DFT results

| Crystal | Space group | Functional | net magnetization [Bohr magnetons per atom] |
|---|---|---|---|
| LiNiAlO<sub>4</sub> | P4<sub>1</sub>22 | r2SCAN+U | 0.00 |